DFT results

Crystal, Space group, System, Theory, Density of states within about 0.2 eV of the Fermi level [states/eV per atom]
Ag₅RhPt₂, "P3m1, No. 156", lattice parameters set to Fe₅RhPt₂ values, r²SCAN, 0.553